{"compound": "TaS2", "space_group": "R-3m", "system": "Na_{Ta} defect, substitution level 1/8", "method": "rev-vdW-DF2", "remark": "doubtful: it includes the strain energy of another functional's geometry", "substitution energy E_sub [eV]": 2.66}
{"compound": "HgZn2O3", "space_group": "Fdd2", "system": "Ga_{Zn} defect (site 1 of 3), substitution level 1/8", "method": "optPBE-vdW", "remark": "doubtful: it includes the strain energy of another functional's geometry", "substitution energy E_sub [eV]": -1.11}
{"compound": "In2Ga2PAs3", "space_group": "Pm", "system": "Sn substituting for As (site 6 of 6), 1 in 12", "method": "r²SCAN", "substitution energy E_sub [eV]": 1.62}
{"compound": "auricupride (AuCu3)", "system": "W_{Cu} defect, substitution level 1/24", "method": "PBEsol", "substitution energy E_sub [eV]": 2.16}
{"compound": "GeSb2Te4", "space_group": "R3m", "system": "Ag_{Sb} defect (site 2 of 2), substitution level 1/8", "method": "SevenNet-0 (machine-learned potential)", "remark": "doubtful: it includes the strain energy of another functional's geometry", "substitution energy E_sub [eV]": 0.37}
{"compound": "Ti2Pt2Pd", "space_group": "P4/mbm", "system": "Ni_{Pt} defect, substitution level 1/12", "method": "SevenNet-l3i5 (machine-learned potential)", "substitution energy E_sub [eV]": 0.49}
{"compound": "Zr2RuGa8", "space_group": "P4/mmm", "system": "Sn_{Ga} defect (site 2 of 3), substitution level 1/32", "method": "TM", "remark": "doubtful: it includes the strain energy of another functional's geometry", "substitution energy E_sub [eV]": 0.53}
{"compound": "Hg2ZnSTe2", "space_group": "I-4m2", "system": "Se_{S} defect, substitution level 1/5", "method": "r²SCAN", "substitution energy E_sub [eV]": -0.11}
{"compound": "stannite Ag2CdSnS4", "system": "P_{S} defect, substitution level 1/16", "method": "PBEsol", "substitution energy E_sub [eV]": 1.34}
{"compound": "Nb3Ir", "space_group": "Pm-3n", "system": "Cu substituting for Ir, 1 in 8", "method": "r2SCAN+rVV10", "substitution energy E_sub [eV]": 2.29}
{"compound": "rutile PbO2", "system": "Ta_{Pb} defect, substitution level 1/8", "method": "LDA", "remark": "doubtful: it includes the strain energy of another functional's geometry", "substitution energy E_sub [eV]": -7.11}
{"compound": "Ba3Zn2Sn2", "space_group": "C2/m", "system": "Cs substituting for Ba (8-fold site), 1 in 12", "method": "SevenNet-0 (machine-learned potential)", "substitution energy E_sub [eV]": 1.31}